Calculated properties

Formula  Symmetry  System  Functional  Remark  Result
gaseous tmeda  -  name: tetramethylethylenediamine  G0W0@ωB97X-D3(BJ)//ωB97X-D3(BJ)  -  binding energy of occupied level 7 (counted from the highest, with levels of like energy grouped) 14.0 eV; binding energy of occupied level 8 (counted from the highest, with levels of like energy grouped) 14.8 eV; binding energy of occupied level 9 (counted from the highest, with levels of like energy grouped) 15.4 eV; binding energy of occupied level 10 (counted from the highest, with levels of like energy grouped) 15.9 eV; binding energy of occupied level 11 (counted from the highest, with levels of like energy grouped) 16.5 eV; binding energy of occupied level 12 (counted from the highest, with levels of like energy grouped) 18.6 eV
amorphous In-Zn oxide (In:Zn = 2:1)  -  In atom (bonded to 6 O; 3.71 Å from the defect) at an O vacancy holding one H (charge -1; as H on metal; the missing O was bonded to 4 In; nearest metals In at 2.0 Å, In at 2.2 Å, In at 2.3 Å, In at 2.6 Å and Zn at 3.5 Å)  r2SCAN  not checked against measurements; a learned potential made the glass; it may ionize in a larger cell; metals trap two of the electrons, and in HSE06 such forms are almost never as stable as charge +1; without the cell's charged background, about 0.2 eV higher per unit of positive charge; with the core hole its sign may differ  initial-state In 1s binding-energy shift (relative to its element's mean in the defect-free film) 0.11 eV; initial-state In 1s binding-energy shift (relative to the same atom without the defect) -0.03 eV
2-atom rhenium cluster on the bare (110) surface of rutile TiO2  -  most stable structure located, not reacted with the substrate  rev-vdW-DF2  the same calculation in r2SCAN+rVV10 missed its lab check; rests on an intact structure that is metastable against reacting with the surface; depends on the slab's thickness  binding energy per atom against isolated adatoms (positive if bound) 1.35 eV; energy to detach one atom as an isolated adatom 2.69 eV
β-ZrF4(100) with one added ZrF4 unit  -  reaction Zr* + F* + HCOOH(g) → Zr(HCOO)* + HF(g) at the added Zr atom (originally bonded to 6 F), 1.54 nm² cell  ωB97M-V//r²SCAN+rVV10  not checked against measurements  reaction energy of the ligand's uptake -0.47 eV
HfZrO4  Pc  defect pair of N on the O site and Y on the Hf site, polar orthorhombic phase, Hf and Zr in alternate (001) planes, charge +3, spin 1/2, on the O site with 2 Hf and 1 Zr at a mean 2.11 Å, about C1 symmetry, nucleus: Y with 7 O at 2.09 to 2.77 Å and 1 N at 2.34 Å, part of the defect, 2.34 Å from the atom with the most spin  DD-PBE0 on HSE06 geometries  the isotropic part lacks core polarization  isotropic ⁸⁹Y hyperfine coupling a -3.62 MHz; axial ⁸⁹Y hyperfine coupling b (A∥ = a + 2b) -3.19 MHz
amorphous GaZnO_x (Ga/Zn = 2/1)  -  O atom (bonded to 3 Ga; 3.99 Å from the defect) at interstitial H (charge +1; as a hydroxyl; nearest metals Zn at 2.3 Å, Ga at 2.4 Å, Zn at 2.8 Å, Ga at 3.0 Å and Ga at 3.1 Å)  r2SCAN  not checked against measurements; a learned potential made the glass; without the cell's charged background, about 0.2 eV higher per unit of positive charge; with the core hole its sign may differ  initial-state O 1s binding-energy shift (relative to its element's mean in the defect-free film) -0.41 eV; initial-state O 1s binding-energy shift (relative to the same atom without the defect) 0.12 eV
Si0.5Ge0.5(100) with Si–OH and Ge–H on every dimer, alternating between the two sides of the row  -  etch step (*GeH)(*Si)2Si(OH) + HF(g) + H2O(g) → (*GeH)(*Si)SiF(OH) + *SiH + H2O(g) (HF breaking the Si-Si back bond, with H2O as the proton's relay), 1.22 nm² surface cell, reaction at Si breaking its 2.35 Å bond, initial-state bond distances 1.66 Å (O), 2.35 Å (Si), 2.36 Å (Si) and 2.47 Å (Ge)  r²SCAN+rVV10  one random arrangement of the alloy; other bonds change too  change in the cell's outward dipole (after the step, with any gaseous product gone, from the surface before the step) -0.08 e Å
initially bare GaAs(110), after adsorbing 17.7 Cl per nm²  -  1.35 nm² cell  HSE06//r²SCAN+rVV10  a rebuilt layer, which a real surface needn't reach; r2SCAN+rVV10 missed its lab check on level shifts  highest occupied level of the slab's upper half (relative to vacuum) -7.37 eV; lowest unoccupied level of the slab's upper half (relative to vacuum) -5.62 eV
cubic Rh  Fm-3m  random distribution of Sb on the Rh sublattice, concentration of 12.0 per 100 host sites  PBEsol  -  density 12.3 g/cm³; volume change from the perfect crystal with as many sites (uncertain by 0.5 points or more) 5.6 %
Al(EtCp) adsorbed on Al-terminated Ni2Al3(10-11)  -  -  RPBE//rev-vdW-DF2  the same calculation in rev-vdW-DF2 missed its lab check on binding energies  harmonic free energy of adsorption at 10 Pa (200 °C) 0.08 eV; harmonic free energy of adsorption at 10 Pa (300 °C) 0.35 eV; harmonic free energy of adsorption at 10 Pa (400 °C) 0.61 eV
c-BN  -  defect pair of Be on the B site and O on the N site, charge 0, atom: N with 3 B at 1.52 to 1.54 Å and 1 Be at 1.63 Å, 1.6 Å from the defect  PBEsol ΔSCF on r²SCAN geometries  such values missed their lab check  core-level N 1s binding-energy shift (relative to the perfect crystal) -0.91 eV
BP (F-43m) with Sn on 3.12% of the B sites (1.3×10²¹ cm⁻³)  -  periodic array of neutral dopants, at the undoped r2SCAN lattice, no spin-orbit coupling  LAK on r²SCAN geometries  the same calculation in HSE06 missed its lab check  optical effective mass (undoped host with as many electrons in rigid bands) 0.416 m_e; unscreened plasma energy (undoped host with as many electrons in rigid bands) 2.11 eV